[HSE06] Cs₃KAc₄Cl₁₆ (space group R3̄m): mixing energy relative to KAcCl₄ and CsAcCl₄ in the Fd3̄m structure = -1.120 meV per atom
[r2SCAN] CsKAc₂Cl₈ (space group Imma): mixing energy relative to KAcCl₄ and CsAcCl₄ in the Fd3̄m structure = -0.925 meV per atom